Task: estimate the HSE06 ΔSCF on r²SCAN geometries result for an In atom (with a share of the trapped electrons; neighbours O at 2.23, 2.43, 2.44 and 2.44 Å; nearest metal Ga at 3.04 Å; 2.01 Å from the defect) at an O vacancy holding one H (charge -1; as H on metal; the missing O was bonded to 1 In and 2 Ga; nearest metals Ga at 1.9 Å, In at 2.0 Å, Ga at 2.4 Å, Ga at 3.4 Å and Ga at 3.6 Å) in non-crystalline In-Ga oxide of metal composition In:Ga = 1:5 (remark: not checked against measurements; a learned potential made the glass; metals trap two of the electrons, and in HSE06 such forms are almost never as stable as charge +1; without the cell's charged background, about 0.2 eV higher per unit of positive charge).
Answer: core-electron binding energy shift ΔCEBE of In 3d from the In mean in the defect-free film -0.70 eV

Task: estimate the r²SCAN+rVV10 result for a surface O atom (bonded to H and Al, and to Sn of the adsorbate; 0.2 Å below the adsorbate-free surface's top heavy atom) beside intact adsorbed SnCl4 on amorphous Al2O3 bearing 7.2 OH groups per square nanometer (0.90 nm⁻² coverage) (remark: one small patch, and a learned potential made the glass; the surface is metastable, as it has a lower form).
Answer: oxygen–hydrogen bond length 0.97 Å, oxygen–aluminum bond length 1.81 Å and substrate–adsorbate bond distance d(O–Sn) 2.20 Å

Task: estimate the transition-state theory on rev-vdW-DF2//r²SCAN+rVV10 (no better than guessing on published processes) result for the initial uptake of (cyclopentadienyl)tris(dimethylamido)hafnium after the inhibitor benzenethiol (100 Pa; a layer with a one-molecule gap in each cell wherever it stays) on clean (110) surface of tungsten in comparison with amorphous SiO2 bearing 4.1 OH per square nanometer (precursor gas at 10 Pa) (remark: this method missed its lab check on sticking probabilities; first steps on ideal surfaces, not a film's selectivity; one patch of a glass that a learned potential made; the slab has a lower form; this approach missed its lab check on selectivity; uptake on W(110) may be too high).
Answer: log10(R_W(110)/R_SiO2) for uptake at 150 °C -0.6, log10(R_W(110)/R_SiO2) for uptake at 250 °C -2.5 and log10(R_W(110)/R_SiO2) for uptake at 350 °C -3.8

Task: estimate the r²SCAN-D4//ωB97X-D3(BJ) result for TiBr2⁺ formation from gas-phase TiOBr2 (e⁻ + TiOBr2 → TiBr2⁺ + O + 2e⁻) (remark: not checked against measurements).
Answer: minimum energy thermochemically required for the reaction at 0 K 14.63 eV

Task: estimate the RPBE//rev-vdW-DF2 result for the reaction Ti(CH3C(CH2)CH3)CpCl2* → TiCpCl2* + CH3C(CH2)CH3* on Al-terminated γ-TiAl(110) (remark: this method puts whole depositions too far uphill; may include the slab's own magnetism).
Answer: surface reaction energy ΔE, each adsorbate in its own cell -1.00 eV

Q: What does transition-state theory on optB88-vdW//r²SCAN+rVV10 give for the reaction O-H* + MoO2Br2 → O-MoO2Br* + HBr on methylated amorphous SiO2 with 2.8 Si-CH3/nm² and 1.4 OH/nm² (model of SiOCH) (lateral cell area 1.45 nm², under 10 Pa of gas) (remark: not checked against measurements; one patch of a glass that a learned potential made; the slab may have a lower form)?
A: The Arrhenius activation energy for product desorption into the gas phase at 250 °C is 0.29 eV and the common logarithm of k_des in s⁻¹ for the volatile product at 250 °C is 11.9.

Task: estimate the r²SCAN+rVV10 on rescaled rev-vdW-DF2 geometries result for inward diffusion of O at the Al/Rh-terminated RhAl(110) surface (the most weakly bound atom of an adsorbed layer of 5.3 O atoms/nm² (4 per cell), with the others left on the surface, from its most stable site up to 2.15 Å deep to that 2.15 to 4.3 Å deep) (remark: not checked against measurements).
Answer: overall classical barrier height (ZPE excluded) 1.72 eV

Q: What does r²SCAN with HSE06 band edges give for an iron interstitial (Fe_{i}) in tetragonal ordered Ge0.25Si0.75 (P-4m2, No. 115) (ordered phase of the alloy) (remark: a lower state may be missing; less sure for a partly filled d or f shell; this method missed its lab check)?
A: The ε(0/+) − E_v is 0.32 eV and the donor ionization energy (0/+) is 0.60 eV.

Task: estimate the r²SCAN+rVV10 result for the band of the antisymmetric Mo-O stretch of O bonded to Mo and Zr (2 modes per cell) at the reacting site after the step O-H* + MoO2Cl2 → O-MoO2Cl* + HCl on hydroxylated (-111) surface of monoclinic ZrO2 with 4.5 bridging OH groups per nm² (slab model with a cell area of 1.3 nm²) (remark: such values missed their lab check in r2SCAN+rVV10; the product may have lower forms).
Answer: intensity-weighted mean harmonic frequency 824 1/cm and harmonic frequency ω of the deuterated analog (D for H) 822 1/cm

Q: What does r²SCAN-D4//PBE0-D3(BJ) give for the gas-phase reaction Ti(OEt)4 + H2S → Ti(OEt)3(SH) + EtOH (remark: not checked against measurements)?
A: The ΔH(298 K) of reaction is 30.8 kJ/mol.

Q: What does r²SCAN+rVV10 give for the removal of one surface atom as Al(g) on initially bare Al(111), after adsorbing 3.6 O per nm² (0.83 nm² cell) (remark: not checked against measurements; an upper bound)?
A: The lowest removal energy found among the sites, with any ligands supplied by the surface is 4.91 eV.

Q: What does harmonic transition-state theory on r²SCAN+rVV10//rev-vdW-DF2 give for the reaction CH3NCHO* + O* → CH3NCO* + OH* on the Cu(111) surface (remark: the same calculation in rev-vdW-DF2 missed its lab check on barriers)?
A: The log10(k_f/s⁻¹) at 200 °C, per site at unit coverages is -2.0, the log10(k_f/s⁻¹) at 300 °C, per site at unit coverages is 0.7, the log10(k_f/s⁻¹) at 400 °C, per site at unit coverages is 2.6 and the lg(k_rev/s⁻¹) at 300 °C, site-normalised, unit coverages is 2.3.

Q: What does r2SCAN give for Mg-Ti co-doped wurtzite GaN with 4.17% Mg and 4.17% Ti on the cation sites (fully relaxed, one Ga44Mg2Ti2N48 SQS, uniform switching through the layered hexagonal (P6_3/mmc) structure) (remark: not checked against measurements)?
A: The activation barrier for ferroelectric switching is 431.0 meV per formula unit, the E_reversed − E_initial (dopants fixed in place) is 0.7 meV per formula unit and the spontaneous polarisation along c, taken as half the switched charge is 132.1 μC/cm².

Task: estimate the r²SCAN+rVV10 result for Pca2₁ ZrO2 with 6.25% Ge on the cation sites ((111) epitaxial film, +2% biaxial strain, alloy modeled by one Zr30Ge2O64 SQS) (remark: the polar phase is strongly distorted).
Answer: cell volume normalized per cation site 34.47 Å^3, ⟨δ_polar⟩ of the anions from fluorite sites 0.198 Å and in-plane film stress, averaged over the two in-plane directions (tensile > 0) 4.3 GPa

Task: estimate the r2SCAN result for B-for-Si substitution at the (211) twin boundary in C11b MoSi2 (on the Si site under the strongest compression, 1 solute/0.85 nm²) (remark: not checked against measurements).
Answer: ΔE_seg from a substitutional site in bulk MoSi2 (negative = attractive) -1.09 eV

Task: estimate the scalar-relativistic r²SCAN result for an isolated system of one neutral niobium atom and one neutral indium atom (lowest electronic state found, unrestricted calculation).
Answer: S² expectation value at an internuclear distance of 0.8 Å 2.02, S² expectation value at an internuclear distance of 0.9 Å 2.02, S² expectation value at an internuclear distance of 1 Å 2.02, S² expectation value at an internuclear distance of 1.1 Å 2.02, S² expectation value at an internuclear distance of 1.2 Å 2.06 and S² expectation value at an internuclear distance of 1.3 Å 2.08

Task: estimate the rev-vdW-DF2 result for trilayer WS2–MoS2–WS2 stacked AbA–BcB–CbC from the bottom up (stacking listed bottom to top, anions in uppercase, layers strained to a common in-plane lattice constant) (remark: not checked against measurements).
Answer: separation of the closest atomic planes of layers 1 and 2 (numbered bottom to top) 3.029 Å and separation of the closest atomic planes of layers 2 and 3 (numbered bottom to top) 3.049 Å

Q: What does r2SCAN give for an In atom (bonded to 5 O and 1 H; to 5 O without the defect; 2.29 Å from the defect) at interstitial H (charge -1; as H on metal; nearest metals In at 2.0 Å, In at 2.1 Å, In at 2.3 Å, Zn at 2.8 Å and Ga at 3.4 Å) in a-In–Ga–Zn–O with cation ratio In:Ga:Zn = 5:1:3 (remark: such values missed their lab check, which had only other elements; a learned potential made the glass; usually not the lowest form at this charge)?
A: The ¹¹⁵In NQCC (C_Q) is -157 MHz and the EFG asymmetry parameter η is 0.62.

Q: What does r²SCAN+rVV10 give for an MFM capacitor at V = 0 (film: Pca21 Hf0.5Zr0.5O2 (111), both electrodes: Ru (0001)) (6 cation planes thick, ordered alloy, hcp Ru strained to fit the film, abrupt single-domain model, polarization counted from cubic fluorite, with W in place of all the outermost cations and 1 O added for each outermost cation at its top interface) (remark: not checked against measurements)?
A: The ΔΦ_Bn (mean of top and bottom interfaces, up minus down polarization) is -0.30 eV, the energy difference between polarization states (up minus down) is -0.39 J/m2 and the top-electrode bias that makes the up and down polarization states degenerate, to first order is 0.64 V.

Q: What does r2SCAN give for cubic GaAs (F-43m, No. 216) (under [111] uniaxial compressive stress)?
A: The energy increase ΔE over the unstrained state at 0.8% compressive strain is 0.6 meV per atom, the energy increase ΔE over the unstrained state at 2% compressive strain is 4.0 meV per atom, the energy increase ΔE over the unstrained state at 4% compressive strain is 16.6 meV per atom, the energy increase ΔE over the unstrained state at 6% compressive strain is 38.0 meV per atom, the energy increase ΔE over the unstrained state at 8% compressive strain is 68.4 meV per atom and the energy increase ΔE over the unstrained state at 10% compressive strain is 107.7 meV per atom.

Task: estimate the LAK on r²SCAN geometries result for a Ga atom (neighbours O at 1.79, 1.82 and 1.83 Å; H at 1.67 Å; nearest metal Ga at 3.06 Å; 1.67 Å from the defect) at an O vacancy holding one H (charge -1; as H on metal; the missing O was bonded to 2 In and 2 Ga; nearest metals Ga at 2.0 Å, In at 2.2 Å, In at 2.4 Å, Ga at 2.5 Å and Ga at 3.3 Å) in non-crystalline In-Ga oxide of metal composition In:Ga = 3:1 (remark: such values missed their lab check; a learned potential made the glass; it may ionize in a larger cell; metals trap two of the electrons, and in HSE06 such forms are almost never as stable as charge +1; includes a lasting rearrangement of the glass; the sign means little, as η is near 1).
Answer: ⁷¹Ga quadrupolar coupling constant C_Q -17.2 MHz and EFG asymmetry parameter η 0.99

Task: estimate the binary-encounter-Bethe (BEB) theory on Hartree-Fock orbitals with an ωB97M-V threshold result for gaseous Sn(dmamp) (name: (1-dimethylamino-2-methyl-2-propoxo)tin) (remark: not checked against measurements).
Answer: maximum total electron ionization cross section σ_max 23.2 Å² and electron energy at the ionization cross section maximum 72 eV

Task: estimate the r²SCAN+rVV10//rev-vdW-DF2 result for the reaction MoOCl4* → MoCl4* + O* on Mo(321) precovered with 10.8 H per nm² (1.11 nm² cell) (remark: the same calculation in rev-vdW-DF2 missed its lab check on clean surfaces' barriers; the barrier may be too high, as the path starts above the reactants' lowest state; the layer rearranges into a higher form than its reference, and a lower one may exist; further bonds break past the saddle).
Answer: E_TS relative to the gas-phase reactant -5.42 eV

Q: What does r²SCAN+rVV10 give for wurtzite Al0.75Sc0.25N doped with 8.33% In on the cation sites (zero stress, one Al32Sc12In4N48 special quasirandom structure (SQS), single-domain) (remark: not checked against measurements)?
A: The elastic constant C11 is 314 GPa, the elastic constant C12 is 144 GPa, the elastic constant C13 is 126 GPa, the elastic constant C33 is 251 GPa and the elastic constant C44 is 96 GPa.